Calculated properties

Compound; Space group; System; Theory; Result
Sc2CuS; Cmcm; -; PBEsol; density of states within about 0.2 eV of the Fermi level 0.529 states/eV per atom
MgTiIrAl(110) surface; F-43m, cubic; d_slab = 13.1 Å; r²SCAN; "mean distance to the nearest neighbour 2.614 Å; distance between the film's outermost nuclei 12.56 Å; shortest distance between two atoms 2.493 Å"